Calculated properties

crystal; case; functional; remark; result
Mg substituting for Ni at the (110) twin boundary in MnP-type NiSi; 2.94 solute atoms per nm²; PBEsol + Landauer transport; "the same calculation in r2SCAN missed its lab check on pure metals' clean boundaries; the solute changed the boundary's structure; may not be converged"; "increase in resistance-area product over the clean boundary 0.050 fΩ m²; areal resistance 1.19 fΩ m²; average electron reflection coefficient 42.4 %; Landauer conductance per unit area 0.3552 ×10¹⁵ S/m²"
Σ9 (221)[1-10] symmetric tilt grain boundary in CsCl-type NiAl doped with interstitial nitrogen; 1.35 at/nm² of solute; LAK + Landauer transport; "the same calculation in r2SCAN missed its lab check on pure metals' clean boundaries; a lower structure may exist; may not be converged"; "increase in resistance-area product over the clean boundary 0.15 fΩ m²; areal resistance 1.32 fΩ m²; average electron reflection coefficient 58.4 %; Landauer conductance per unit area 0.4406 ×10¹⁵ S/m²"
fcc Rh Σ11 (113)[1-10] symmetric tilt GB with Co at the boundary; on Rh sites, solute coverage 1.19 atoms/nm²; PBEsol + Landauer transport; "the same calculation in r2SCAN missed its lab check on pure metals' clean boundaries; what a magnetic solute adds depends strongly on the functional; may not be converged"; "increase in resistance-area product over the clean boundary 0.022 fΩ m²; areal resistance 0.223 fΩ m²; average electron reflection coefficient 34.4 %; Landauer conductance per unit area 1.541 ×10¹⁵ S/m²"
Al at the symmetric tilt GB in hcp Ru with boundary plane (10-11) and tilt axis [1-210]; on Ru sites, solute coverage 2.53 atoms/nm²; LAK + Landauer transport; "the same calculation in r2SCAN missed its lab check on pure metals' clean boundaries; may not be converged"; "increase in resistance-area product over the clean boundary 0.28 fΩ m²; areal resistance 0.568 fΩ m²; average electron reflection coefficient 48.1 %; Landauer conductance per unit area 0.8456 ×10¹⁵ S/m²"
Ti at the Σ5 [001] symmetric tilt grain boundary with (210) boundary plane in fcc Ir; on Ir sites, solute coverage 1.21 atoms/nm²; r2SCAN + Landauer transport; "this method missed its lab check on pure metals' clean boundaries; may not be converged"; "increase in resistance-area product over the clean boundary 0.085 fΩ m²; areal resistance 0.541 fΩ m²; average electron reflection coefficient 52.6 %; Landauer conductance per unit area 0.9726 ×10¹⁵ S/m²"
F at the Σ19 (116)[1-10] symmetric tilt grain boundary in bcc Mo; interstitial, 3.27 solute atoms per nm²; PBEsol + Landauer transport; "the same calculation in r2SCAN missed its lab check on pure metals' clean boundaries; the solute changed the boundary's structure; may not be converged"; "increase in resistance-area product over the clean boundary 0.095 fΩ m²; areal resistance 0.915 fΩ m²; average electron reflection coefficient 53.8 %; Landauer conductance per unit area 0.5883 ×10¹⁵ S/m²"
high-Σ asymmetric grain boundary in fcc Cu (Σ75, 52.2°, planes (3 -4 0)/(2 -11 10)) with interstitial F; site at rank 1 of 62 in descending stability according to a machine-learned interatomic potential, solute atoms per area 1.04 nm⁻²; LAK + Landauer transport; the same calculation in r2SCAN missed its lab check on pure metals' clean boundaries; "increase in resistance-area product over the clean boundary 0.068 fΩ m²; areal resistance 0.270 fΩ m²; average electron reflection coefficient 23.9 %; Landauer conductance per unit area 0.8870 ×10¹⁵ S/m²"
N interstitial at a (011) twin boundary in C54-phase TiSi2; solute coverage 0.88 nm⁻², axes a < b < c; PBEsol + Landauer transport; the same calculation in r2SCAN missed its lab check on pure metals' clean boundaries; "increase in resistance-area product over the clean boundary 0.182 fΩ m²; areal resistance 0.960 fΩ m²; average electron reflection coefficient 37.0 %; Landauer conductance per unit area 0.3854 ×10¹⁵ S/m²"
interstitial carbon in the asymmetric Σ17 (1 -5 5)/(-7 -1 1) boundary with 61.9° misorientation in fluorite-structured CoSi2; site at rank 2 of 107 in descending stability according to a machine-learned interatomic potential, solute atoms per area 0.99 nm⁻²; LAK + Landauer transport; "the same calculation in r2SCAN missed its lab check on pure metals' clean boundaries; may depend on the cell's size; may not be converged"; "increase in resistance-area product over the clean boundary -0.27 fΩ m²; areal resistance 2.82 fΩ m²; mean electron reflectance with the (1 -5 5) grain as the incident side 69.2 %; mean electron reflectance with the (-7 -1 1) grain as the incident side 68.8 %; Landauer conductance per unit area 0.2448 ×10¹⁵ S/m²"
asymmetric Σ27 35.4° (1 -4 1)/(-11 -4 5) GB in CsCl-type RuAl with Ru on Al sites; lowest-energy candidate structure, antisites per unit area: 3.53 nm⁻²; r2SCAN + Landauer transport; "this method missed its lab check on pure metals' clean boundaries; includes any change in the boundary's own structure; without spin, though a magnetic state lies lower"; increase in resistance-area product over the clean boundary 0.115 fΩ m²
Cu at the Σ9 (221)[1-10] symmetric tilt boundary in face-centred cubic Al; solute in interstitial positions, 1.04 per nm² of boundary area; PBEsol + Landauer transport; "the same calculation in r2SCAN missed its lab check on pure metals' clean boundaries; may not be converged"; "increase in resistance-area product over the clean boundary 0.012 fΩ m²; areal resistance 0.358 fΩ m²; average electron reflection coefficient 34.3 %; Landauer conductance per unit area 0.9592 ×10¹⁵ S/m²"